Calculated properties

Compound & Space group & System & Method & Remark & Result \\
\hline
TaRh2 & Cmcm, orthorhombic & (001) surface plane, 3.9 Å film & PBEsol+DMFT & - & largest long-lived d-shell local moment in the paramagnetic state 0.058 μB; largest equal-time local magnetic moment of any d shell 1.246 μB; m*/m_band 1.071 \\
WCr & P4/nmm, tetragonal & (001) surface plane, 6.0 Å film & PBEsol+DMFT & - & largest long-lived d-shell local moment in the paramagnetic state 0.186 μB; largest equal-time local magnetic moment of any d shell 1.874 μB; m*/m_band 1.106 \\
potassium niobium oxide (KNbO3) & Pm, monoclinic & K-site Hf (Hf_K), 1 in 6 & PBEsol+DMFT & - & largest long-lived d-shell local moment in the paramagnetic state 0.160 μB; largest equal-time local magnetic moment of any d shell 1.423 μB \\
TaMoS2Se2 & P3m1, trigonal & Se-site I (I_Se) (site 1 of 4), 1 in 12 & PBEsol+DMFT & - & largest long-lived d-shell local moment in the paramagnetic state 0.219 μB; largest equal-time local magnetic moment of any d shell 1.779 μB \\
RuMn3S6 & R-3, rhombohedral & Mn-site Zn (Zn_Mn) (site 1 of 2), 1 in 9 & PBEsol+DMFT & not the ground state & largest long-lived d-shell local moment in the paramagnetic state 3.792 μB; largest equal-time local magnetic moment of any d shell 3.943 μB \\
InMnTiS3 & Cmcm, orthorhombic & neutral In self-interstitial (In_i), 36-atom cell & PBEsol+DMFT & not the ground state & largest long-lived d-shell local moment in the paramagnetic state 2.974 μB; largest equal-time local magnetic moment of any d shell 3.267 μB \\
Rh2Ni2AsP & P4mm, tetragonal & - & PBEsol+DMFT & - & largest long-lived d-shell local moment in the paramagnetic state 0.040 μB; largest equal-time local magnetic moment of any d shell 1.193 μB \\
LuMn6Sn6 & P6/mmm, hexagonal & - & PBEsol+DMFT & - & largest long-lived d-shell local moment in the paramagnetic state 3.102 μB; largest equal-time local magnetic moment of any d shell 3.364 μB \\
HfTi7Ta4Fe4 & C2/m & - & PBEsol+DMFT & - & largest long-lived d-shell local moment in the paramagnetic state 0.479 μB; largest equal-time local magnetic moment of any d shell 1.755 μB; m*/m_band 1.331 \\
orthorhombic lanthanum cuprate & - & Cu-site Hf (Hf_Cu), 1 in 4 & PBEsol+DMFT & - & largest long-lived d-shell local moment in the paramagnetic state 0.005 μB; largest equal-time local magnetic moment of any d shell 0.251 μB \\
YVGe & P4/nmm, tetragonal & - & PBEsol+DMFT & - & largest long-lived d-shell local moment in the paramagnetic state 0.363 μB; largest equal-time local magnetic moment of any d shell 1.948 μB; m*/m_band 1.151 \\
CoRhNi2Cu3 & P21/m, monoclinic & - & PBEsol+DMFT & - & largest long-lived d-shell local moment in the paramagnetic state 1.019 μB; largest equal-time local magnetic moment of any d shell 1.685 μB; m*/m_band 2.141 \\
Zr2Fe3Ni & P63/mmc & neutral Zr vacancy, 36-atom cell & PBEsol+DMFT & - & largest long-lived d-shell local moment in the paramagnetic state 0.988 μB; largest equal-time local magnetic moment of any d shell 2.015 μB \\
Mn13Si3 & Pm-3m, cubic & Mn-site vanadium (site 2 of 4), 1 in 26 & PBEsol+DMFT & - & largest long-lived d-shell local moment in the paramagnetic state 2.482 μB; largest equal-time local magnetic moment of any d shell 2.889 μB \\
Ir6NiGa5 & - & (001) film, about 13 Å thick ({110} on the underlying cubic axes) & PBEsol+DMFT & - & largest long-lived d-shell local moment in the paramagnetic state 0.332 μB; largest equal-time local magnetic moment of any d shell 1.077 μB; m*/m_band 1.255 \\
YFe2AsP & Fmm2, orthorhombic & - & PBEsol+DMFT & - & largest long-lived d-shell local moment in the paramagnetic state 0.197 μB; largest equal-time local magnetic moment of any d shell 1.685 μB; m*/m_band 1.287 \\